Computed values

- Rb2YP2S7 (C2): r²SCAN+rVV10 shifted to the HSE06 gap n (λ = 589 nm, E at 28° to a) 2.16, b-axis refractive index at 589 nm 2.24, refractive index at 589 nm at 47° to the c axis 2.29
- AgBi2O4 (P4/ncc): r²SCAN shifted to the HSE06 gap refractive index perpendicular to the c axis at 589 nm 2.54, refractive index along the c axis at 589 nm 2.22
- RuO2F (Pnna): r²SCAN shifted to the HSE06 gap refractive index for 589 nm light polarised parallel to the a-axis 4.36, b-axis refractive index at 589 nm 2.32, refractive index along the c axis at 589 nm 2.44
- C20H20N6O8Zn (P-1): r²SCAN+rVV10 shifted to the HSE06 gap refractive index at 589 nm in a direction 12° from the b axis 1.56, n (λ = 589 nm, E at 27° to a) 1.93, refractive index at 589 nm at 26° to the c axis 2.12
- Gd2GeCl2 (P-3m1): r²SCAN+rVV10 shifted to the HSE06 gap refractive index perpendicular to the c axis at 589 nm 2.06, refractive index along the c axis at 589 nm 3.24
- W2MoTe2Se4 (P3m1): r²SCAN+rVV10 shifted to the HSE06 gap refractive index perpendicular to the c axis at 589 nm 4.71, refractive index along the c axis at 589 nm 3.46
- K2SrF4 (Pbam): r²SCAN shifted to the HSE06 gap refractive index for 589 nm light polarised parallel to the a-axis 1.40, b-axis refractive index at 589 nm 1.40, refractive index along the c axis at 589 nm 1.41
- KCa2NpO6 (R3): r²SCAN shifted to the HSE06 gap refractive index perpendicular to the c axis at 589 nm 1.99, refractive index along the c axis at 589 nm 1.96
- CsBe2UF8 (R32): r²SCAN+U shifted to the HSE06 gap refractive index perpendicular to the c axis at 589 nm 1.48, refractive index along the c axis at 589 nm 1.47
- Sr3ZnRu2O9 (P21/c): r²SCAN shifted to the HSE06 gap b-axis refractive index at 589 nm 2.72, refractive index n for 589 nm light polarised almost normal to the a–b plane 2.72, n (λ = 589 nm, E at 4° to a) 2.77
- TlCeTe2 (R-3m): r²SCAN+rVV10 shifted to the HSE06 gap refractive index perpendicular to the c axis at 589 nm 3.33, refractive index along the c axis at 589 nm 3.28
- CaIr(BO3)2 (R-3): r²SCAN shifted to the HSE06 gap refractive index perpendicular to the c axis at 589 nm 1.73, refractive index along the c axis at 589 nm 1.63
- Rb2NaLiO2 (Ibam): r²SCAN+rVV10 shifted to the HSE06 gap refractive index for 589 nm light polarised parallel to the a-axis 1.80, b-axis refractive index at 589 nm 1.81, refractive index along the c axis at 589 nm 1.78
- Cs2UIBr5 (I4mm): r²SCAN+U shifted to the HSE06 gap refractive index perpendicular to the c axis at 589 nm 1.82, refractive index along the c axis at 589 nm 1.85
- Fr2Sb3 (Fmmm): r²SCAN+rVV10 shifted to the HSE06 gap refractive index for 589 nm light polarised parallel to the a-axis 2.65, b-axis refractive index at 589 nm 2.42, refractive index along the c axis at 589 nm 2.59
- brannerite-type magnesium metavanadate (C2/m): r²SCAN+rVV10 shifted to the HSE06 gap refractive index n for 589 nm light polarised almost normal to the a–b plane 2.04, b-axis refractive index at 589 nm 2.12, n (λ = 589 nm, E at 4° to a) 2.27
- Fr3PdH5 (P4/mbm): r²SCAN shifted to the HSE06 gap refractive index perpendicular to the c axis at 589 nm 1.94, refractive index along the c axis at 589 nm 1.97
- Li4Ca(BO3)2 (Pnnm): r²SCAN shifted to the HSE06 gap refractive index for 589 nm light polarised parallel to the a-axis 1.64, b-axis refractive index at 589 nm 1.62, refractive index along the c axis at 589 nm 1.57
- K3Sn5Cl3F10 (Cmcm): r²SCAN+rVV10 shifted to the HSE06 gap refractive index for 589 nm light polarised parallel to the a-axis 1.92, b-axis refractive index at 589 nm 1.81, refractive index along the c axis at 589 nm 1.98
- C18H12N6O4Zn (C2): r²SCAN+rVV10 shifted to the HSE06 gap n (λ = 589 nm, E at 19° to a) 1.55, refractive index at 589 nm at 15° to the c axis 1.96, b-axis refractive index at 589 nm 1.97
- Tl2NpI2Br4 (C2/m): r²SCAN+rVV10 shifted to the HSE06 gap b-axis refractive index at 589 nm 2.17, refractive index at 589 nm at 7° to the c axis 2.21, refractive index at 589 nm for light polarized almost perpendicular to the bc plane 2.23
- PdRhF6 (P21/c): r²SCAN shifted to the HSE06 gap n (λ = 589 nm, E at 4° to a) 3.07, refractive index n for 589 nm light polarised almost normal to the a–b plane 2.51, b-axis refractive index at 589 nm 4.17
- AcAlRuO6 (P-31c): r²SCAN shifted to the HSE06 gap refractive index perpendicular to the c axis at 589 nm 2.50, refractive index along the c axis at 589 nm 2.40
- C12H10O2S2 (P21/c): r²SCAN+rVV10 shifted to the HSE06 gap refractive index at 589 nm for light polarized almost perpendicular to the bc plane 1.87, b-axis refractive index at 589 nm 2.01, refractive index at 589 nm at 4° to the c axis 2.17